DFT results

[transition-state theory on rev-vdW-DF2//r²SCAN+rVV10] a-Si3N4 surface bearing 4.3 NH2 groups and 4.3 NH groups per nm², reaction N-H* + Mo(MeCp)(CO)2(NO) → N-Mo(CO)2(NO)* + MeCpH (Mo(MeCp)(CO)2(NO) = dicarbonyl(methylcyclopentadienyl)(nitrosyl)molybdenum) at a full inhibitor layer of acetic acid (bound by AcOH + NH2* → C2H3O2* + NH3; 4.3 per nm²), 1.16 nm² cell, gas at 10 Pa (remark: not checked against measurements; its edge-sharing tetrahedra may be unusually reactive; one patch of a glass that a learned potential made; the slab has a lower form; with estimated vibrations): log10(k/s⁻¹) from the adsorbed state at 250 °C = -14.0
[transition-state theory on ωB97M-V//r²SCAN+rVV10] non-crystalline HfO2 with 6.7 OH nm⁻², on which O-H* + MoO2Cl2 → O-MoO2Cl* + HCl has taken place, reaction MoO2Cl* + H2 → MoHOCl(OH)*, 1.19 nm² cell, gas at 10 Pa (remark: not checked against measurements; a lower path may exist; one patch of a glass that a learned potential made; with estimated vibrations): log10(k/s⁻¹) from the adsorbed state at 250 °C = -4.3
[transition-state theory on optB88-vdW//r²SCAN+rVV10] clean C54-TiSi2(001), reaction Hf(NMe2)4 → C8H23HfN4* + H* (by C-H scission; Hf(NMe2)4 = tetrakis(dimethylamido)hafnium) at a full inhibitor layer of butylphosphonic acid (bound by BuPO3H2 → PC4H10O3* + H*; 3.8 per nm²), less one molecule per cell,, 1.57 nm² cell, gas at 10 Pa (remark: not checked against measurements; the slab has a lower form; with estimated vibrations): log10(k/s⁻¹) from the adsorbed state at 250 °C = -2.2
[transition-state theory on ωB97M-V//r²SCAN+rVV10] a-Al2O3 with an OH site density of 7.2 sites/nm², reaction O-[C3H9Si]* + GaCl3 → O-GaCl2* + [C3H9Si]Cl at a full inhibitor layer of (dimethylamino)trimethylsilane (bound by SiMe3(NMe2) + H* → SiC3H9* + C2H7N; 2.7 per nm²), 1.11 nm² cell, gas at 10 Pa (remark: not checked against measurements; one patch of a glass that a learned potential made; the slab has a lower form; with estimated vibrations): log10(k/s⁻¹) from the adsorbed state at 250 °C = -2.9